Computed values

r2SCAN run on gold indium tin antimonide Au4In4Sn3Sb [P1], neutral In monovacancy (next to 4 Au, 3 In and 3 Sn), supercell size: 36 atoms, reference: pure elements finished: defect formation enthalpy ΔHf = 0.48 eV
HSE06 run on Fe-Ir compound Fe3Ir [Pmmn], (100) facet, slab thickness = 8.0 Å finished: net magnetization = 2.54 Bohr magnetons per atom
PBEsol run on Co [Fm-3m], (110) facet, slab thickness = 6.1 Å finished: net magnetization = 1.69 Bohr magnetons per atom
SevenNet-0 (machine-learned potential) run on LaCoC [P42/mmc], neutral La vacancy, 24-atom cell, from the pure elements finished: defect formation enthalpy ΔHf = 4.36 eV